OZn, pair made of a substitutional nitrogen impurity at the oxygen site and a substitutional silver impurity at the zinc site (N_O–Ag_Zn), q = 0, S = 1, approximate C1 symmetry; HSE06 (remark: the ground state is unsure); net unpaired spin on all silver atoms combined 0.44 electrons; net unpaired spin on all nitrogen atoms combined 1.04 electrons; net unpaired spin on all oxygen atoms combined 0.41 electrons; net unpaired spin on all zinc atoms combined 0.12 electrons
rutile TiO2 (space group P42/mnm), Ag on Ti's site, charge -2, spin 1/2, about C2h symmetry; PBEsol on HSE06 geometries; net unpaired spin on all silver atoms combined 0.41 electrons; net unpaired spin on all oxygen atoms combined 0.51 electrons; net unpaired spin on all titanium atoms combined 0.08 electrons